{"compound": "rutile GeO2", "space_group": "P4_2/mnm, tetragonal", "system": "vacancy-assisted diffusion of substitutional Cl on O sites, path: the lowest for long-range travel, charge +3", "method": "DFT-PBEsol", "remark": "the pair may not be bound; not checked against measurements", "migration energy barrier [eV]": 1.67}
{"compound": "diffusion of the pair of substitutional Mg and a vacancy on Si sites in bulk tetragonal MoSi2", "method": "DFT-r2SCAN", "remark": "this method missed its lab check", "activation energy for migration [eV]": 0.86}
{"compound": "hexagonal NbSi2", "space_group": "P6_222, hexagonal", "system": "vacancy-mediated Os diffusion, on Nb's site, paired with a vacancy of Nb", "method": "DFT-r2SCAN", "remark": "not checked against measurements; an upper bound; activation energies built on it missed their lab check", "migration energy along [001] [eV]": 5.30, "upper bound on the 3D migration barrier [eV]": 5.63, "E_saddle,max (solute hops) − E_min (solute–vacancy pair) [eV]": 4.72}
{"compound": "WC-type TaN", "system": "vacancy-assisted diffusion of substitutional Mo on Ta sites, path: the lowest for long-range travel within one plane", "method": "DFT-PBEsol", "remark": "not checked against measurements", "migration energy barrier [eV]": 3.76}
{"compound": "cubic Nb", "space_group": "Im-3m, cubic", "system": "vacancy-mediated Cd diffusion, on Nb's site, paired with a vacancy of Nb", "method": "PBEsol on r2SCAN geometries", "remark": "not checked against measurements", "Em (3D) [eV]": 0.70, "E_saddle,max (solute hops) − E_min (solute–vacancy pair) [eV]": 0.66, "solute–vacancy binding energy (positive = attractive) [eV]": 0.24}
{"compound": "HfC", "space_group": "Fm-3m", "system": "Ag migration by the vacancy mechanism, on Hf's site, paired with a vacancy of Hf", "method": "PBEsol on r2SCAN geometries", "remark": "not checked against measurements; an upper bound; a lower path may be missing; activation energies built on it missed their lab check", "Em (3D) [eV]": 6.92, "E_saddle,max (solute hops) − E_min (solute–vacancy pair) [eV]": 3.78}
{"compound": "IrO2", "space_group": "P42/mnm", "system": "Cr migration by the interstitial mechanism", "method": "PBEsol on r2SCAN geometries", "remark": "not checked against measurements", "migration energy along [001] [eV]": 0.45, "Em (3D) [eV]": 1.99, "formation energy of the highest transition state for Cr migration, referenced to bulk Cr [eV]": 1.73}
{"compound": "diffusion of the pair of substitutional Ti and a vacancy on Rh sites in bulk CsCl-type RhAl", "method": "DFT-PBEsol", "remark": "not checked against measurements; not relaxed in its magnetic state", "activation energy for migration [eV]": 3.80}